Computed values

triclinic AgCu2ZrCl8 (space group P-1) by r²SCAN+rVV10 => effective mass mn* for electrons 4° away from [011] 5.5 m₀, effective mass mn* for electrons 8° away from [01−1] 7.6 m₀
rhombohedral As2TeSe2 (space group R-3m) by r²SCAN+rVV10 => conduction-band effective mass parallel to the ab plane 0.083 m₀, electron effective mass along the c axis 0.15 m₀
monoclinic Ca2PtSnO6 (space group P21/c) by r2SCAN => me*[010] 1.2 m₀, electron eff. mass (19° off the (100) normal) 1.6 m₀, me* (19° from [001]) 1.7 m₀
monoclinic Ba2PmAg5S6 (space group C2/m) by r2SCAN => me*[010] 0.34 m₀, electron mass 15° off the a-axis 0.61 m₀, conduction-band effective mass at 15° from the normal to the (001) plane 2.5 m₀
monoclinic RbLa2NbO6 (space group C2/m) by r2SCAN => me*[010] 1.4 m₀, electron eff. mass (8° off the (100) normal) 4.5 m₀, me* (8° from [001]) 15 m₀
rhombohedral Y2SiCl2 (space group R-3m) by r²SCAN+rVV10 => conduction-band effective mass parallel to the ab plane 0.21 m₀, electron effective mass along the c axis 8.1 m₀
monoclinic Tl2Ag2USe4 (space group C2/m) by r²SCAN+rVV10 => conduction-band effective mass at 14° from the normal to the (001) plane 2.8 m₀, me*[010] 3.8 m₀, electron mass 14° off the a-axis 6.0 m₀
orthorhombic potassium chlorate (KClO3) (space group Pnma) by r2SCAN => electron effective mass along the c axis 2.1 m₀, me*[010] 2.9 m₀, effective electron mass in the a direction 12 m₀
monoclinic AgIrF5 (space group C2/c) by r2SCAN => me* (15° from [001]) 3.7 m₀, electron eff. mass (15° off the (100) normal) 31 m₀
orthorhombic NaNi2CoF8 (space group Cmmm) by r²SCAN+U => me*[010] 3.4 m₀, effective electron mass in the a direction 4.9 m₀
tetragonal gold difluoride (AuF2) (space group I4/mcm) by r2SCAN => conduction-band effective mass parallel to the ab plane 2.9 m₀, electron effective mass along the c axis 0.87 m₀
trigonal cesium scandium molybdate (CsScMo2O8) (space group P-3m1) by r2SCAN => conduction-band effective mass parallel to the ab plane 1.0 m₀, electron effective mass along the c axis 4.5 m₀